Simulation summary

Formula & Space group & System & Theory & Result \\
\hline
MgB9N & R-3m & interstitial Br & the study of a defect (r²SCAN, against HSE06's band edges, with one trapped carrier's self-interaction removed) & defect formation energy E_f (EF at midgap, most favorable chemical potentials) 9.07 eV; ΔEf of the interstitial (EF at mid-gap, μ of the pure element) 7.51 eV \\
Cd2Mg2TeSe3 & #5 & Ag on the Cd site & the study of a defect (r²SCAN+rVV10, against HSE06's band edges, with one trapped carrier's self-interaction removed) & defect formation energy E_f (EF at midgap, most favorable chemical potentials) 0.75 eV; defect formation energy E_f (most stable site, EF at mid-gap, growth conditions favoring the defect) 0.75 eV \\
In5SnSb3Te & P1 & interstitial F & the study of a defect (r²SCAN+rVV10, against HSE06's band edges) & defect formation energy E_f (EF at midgap, most favorable chemical potentials) 0.79 eV; ΔEf of the interstitial (EF at mid-gap, μ of the pure element) -2.98 eV \\
In3GaO6 & Ia-3 & interstitial Ga & the study of a defect (r²SCAN, against HSE06's band edges) & defect formation energy E_f (EF at midgap, most favorable chemical potentials) -0.43 eV; ΔEf of the interstitial (EF at mid-gap, μ of the pure element) -1.05 eV \\
Pb2BrCl3 & #12 & Tl on the Pb site & the study of a defect (r²SCAN+rVV10, against HSE06's band edges) & defect formation energy E_f (EF at midgap, most favorable chemical potentials) 0.50 eV \\
Zn2TiO4 & Imma & interstitial F & the study of a defect (r²SCAN, against HSE06's band edges) & defect formation energy E_f (EF at midgap, most favorable chemical potentials) 1.98 eV; ΔEf of the interstitial (EF at mid-gap, μ of the pure element) -0.82 eV \\
CaBaSi & #62 & Zn in an interstitial position & the study of a defect (r²SCAN, against HSE06's band edges) & defect formation energy E_f (EF at midgap, most favorable chemical potentials) 0.96 eV; ΔEf of the interstitial (EF at mid-gap, μ of the pure element) 0.70 eV \\
Cd2GeAs4 & Pnma & interstitial Ar & the study of a defect (r²SCAN, against HSE06's band edges) & defect formation energy E_f (EF at midgap, most favorable chemical potentials) 2.61 eV; ΔEf of the interstitial (EF at mid-gap, μ of the pure element) 2.61 eV \\
In4GeS4 & #205 & Rh on the Ge site & the study of a defect (r²SCAN, against HSE06's band edges, with one trapped carrier's self-interaction removed) & defect formation energy E_f (EF at midgap, most favorable chemical potentials) 2.82 eV \\
Si2Se & #63 & O in an interstitial position & the study of a defect (r²SCAN+rVV10, against HSE06's band edges) & defect formation energy E_f (EF at midgap, most favorable chemical potentials) 0.99 eV; ΔEf of the interstitial (EF at mid-gap, μ of the pure element) -3.59 eV \\
inverse perovskite Ba3SiO & - & Na on the Ba site & the study of a defect (r²SCAN+rVV10, against HSE06's band edges) & defect formation energy E_f (EF at midgap, most favorable chemical potentials) 0.69 eV; defect formation energy E_f (most stable site, EF at mid-gap, growth conditions favoring the defect) 0.69 eV \\
B1 magnesium oxide & - & Na on the Mg site & the study of a defect (r²SCAN, against HSE06's band edges, with one trapped carrier's self-interaction removed) & defect formation energy E_f (EF at midgap, most favorable chemical potentials) -0.68 eV \\